Simulation summary

the NO overlayer on ZrSi2(021) (Si termination, c < a < b) (0.92 nm² surface supercell) was studied in harmonic free energies on RPBE//rev-vdW-DF2 (remark: not checked against measurements; rough, and ignores reactions; a lower bound, as no denser layer was counted), where its coverage in equilibrium with 10 Pa of NO at 200 °C equals 7.6 per nm², its coverage in equilibrium with 10 Pa of NO at 300 °C equals 2.2 per nm² and its coverage in equilibrium with 10 Pa of NO at 400 °C equals 2.2 per nm².

Within harmonic free energies on r²SCAN+rVV10//rev-vdW-DF2, an overlayer of atomic oxygen on the Sc/Si-terminated (010) surface of ScSi (lattice parameters c < a < b) (1.16 nm² surface supercell) (remark: not checked against measurements; rough, and ignores reactions; a lower bound, as no denser layer was counted) is found to have a coverage in equilibrium with 10 Pa of O2 at 200 °C of 16.3 per nm², a coverage in equilibrium with 10 Pa of O2 at 300 °C of 16.3 per nm² and a coverage in equilibrium with 10 Pa of O2 at 400 °C of 16.3 per nm².